Computed values

1. AlAsO4 (space group No. 82): DFT-HSE06 calculated electronic band gap 6.59 eV
2. K2HgP2O7 (space group No. 15), window: 120 400: DFT-r2SCAN Raman shift of the strongest line from 120 to 400 cm⁻¹ 258 cm-1, Raman scattering efficiency of the strongest peak in the 120–400 cm⁻¹ range 128.2 10⁻⁹ per cm and steradian, differential Raman cross-section per unit volume summed over all non-LO lines between 120 and 400 cm⁻¹ 176.1 10⁻⁹ per cm and steradian, area of the most intense Raman band in the 120–400 cm⁻¹ range as a percentage of the full-spectrum area 27 %, frequency of the highest optical mode at q = 0 neglecting LO–TO splitting 1157 cm-1
3. Zr2Ge2SbTe (space group No. 99): DFT-r2SCAN mass per unit volume 7.43 g cm⁻³, energy relative to the most stable decomposition products 20 meV atom⁻¹, atomization energy per atom 4.74 eV atom⁻¹, electronic density of states at the Fermi level N(EF) 0.28 per eV per atom
4. AgNbMoO6 (space group Cm): DFT-r2SCAN volume per atom 13.7 A^3/atom
5. PdPt2S6 (space group No. 166): r2SCAN+rVV10 E_form -0.37 eV atom⁻¹
6. Hf2ON2 (space group No. 73): DFT-r2SCAN volume per atom 12.7 A^3/atom
7. Pb5Bi2S8 (space group No. 164): r2SCAN+rVV10, averaged at 300 K average hole effective mass 0.65 m_e
8. Rb4WRe2O12 (space group No. 164): DFT-r2SCAN E_form -2.14 eV atom⁻¹
9. Tl2TiS3 (space group P21/m): DFT-r2SCAN magnetization M 0.00 μ_B/atom
10. B2 PdAl: DFT-r2SCAN photon-energy span of the optically clear window above the lowest-lying plasmon mode 0.00 eV, hyperbolic bandwidth 0.00 eV, C*ab 47, lightness L* 78, a* (+ red, − green) 32, colour coordinate b* 34
11. Na3DyCl6 (space group No. 14): r2SCAN, of the electrons alone, at long wavelengths birefringence δ 0.010, index of refraction (n) 1.643
12. Cd3Po2Se (space group No. 44): DFT-r2SCAN magnetization M 0.00 μ_B/atom
13. LiMgN (space group R-3m): DFT-r2SCAN magnetization M 0.00 μ_B/atom
14. TaO2 (space group No. 14): r2SCAN+rVV10 mass per unit volume 10.18 g cm⁻³, energy relative to the most stable decomposition products 39 meV atom⁻¹, atomization energy per atom 7.58 eV atom⁻¹; vs measured: TaO2 (phase not stated): density 10 g/cm³ (tetragonal)
15. Zr2SnB (space group No. 194): DFT-r2SCAN volume per atom 19.4 A^3/atom
16. BiMnTe2I (space group No. 160): r2SCAN+rVV10 E_form -0.47 eV atom⁻¹
17. Pd2CuZn (space group No. 225): phonons alone in PBEsol, at 300 K electron mean free path at room temperature 60.5 nm
18. K2SnO3 (space group Pnma): DFT-r2SCAN static dielectric constant κ 8.0
19. ordered Cs0.5Rb0.5PbBr3 (space group No. 121), gap: HSE06, wavelength: 589, thickness: 500: PBE with spin-orbit coupling, by independent particles and with the shift to HSE06's gap ion-clamped dielectric constant (independent-particle approximation, SOC included) 4.79
20. YAgS2 (space group No. 109): DD-r2SCANH with spin-orbit coupling energy by which the lowest direct gap exceeds the band gap with the DD-r2SCANH functional 1.38 eV
21. ordered Sr1.5Ca0.5SiS4 (space group No. 1): DFT-r2SCAN G 18.9 GPa, Young's modulus of elasticity 48 GPa
22. NaSbP2S6 (space group No. 4): DD-r2SCANH with spin-orbit coupling calculated electronic band gap 3.40 eV
23. Na3PbSb3Te7 (space group No. 146): r2SCAN+rVV10 magnetization M 0.00 μ_B/atom
24. SrHgO2 (space group No. 166): G0W0 with spin-orbit coupling calculated electronic band gap 4.58 eV